Calculations on MoAl4(001) surface (No. 87) (film thickness 10.5 Å) with HSE06 yield a density of states within about 0.2 eV of the Fermi level of 0.275 states/eV per atom.

With HSE06, we obtain for Ti2HfMoC4(010) surface (No. 12) (film thickness 4.6 Å) a density of states within about 0.2 eV of the Fermi level of 0.272 states/eV per atom.

Calculations on TiCoP(001) surface (No. 62) (film thickness 6.8 Å) with LDA yield a density of states within about 0.2 eV of the Fermi level of 0.974 states/eV per atom.

With PBEsol, we obtain for TaCo5Al4 (No. 123) a density of states within about 0.2 eV of the Fermi level of 0.418 states/eV per atom, a shear modulus (Hill average) of 118.1 GPa, a Young's modulus (Hill average) of 295.8 GPa, an elastic constant C11 of 336.4 GPa, an elastic constant C12 of 123.6 GPa and an elastic constant C13 of 135.6 GPa.

With HISS, we obtain for a (010)-oriented slab of Mg2Zn3Al2 (thickness ≈ 10 Å, indices referred to the ordered cell, Hg substituted for the outermost Mg) a density of states within about 0.2 eV of the Fermi level of 0.328 states/eV per atom.

With BEEF-vdW, we obtain for a (100) film of Sr6MgAg (about 9 Å thick ({110} on the underlying tetragonal axes), with In for the outermost Mg) (remark: doubtful) a density of states within about 0.2 eV of the Fermi level of 1.321 states/eV per atom.

Calculations on the (110) surface of Ta8Co (I4/mmm) (6.8 Å film) with HSE06 yield a density of states within about 0.2 eV of the Fermi level of 0.783 states/eV per atom.

With MVS, we obtain for PdAu4In (No. 12) a density of states within about 0.2 eV of the Fermi level of 0.285 states/eV per atom.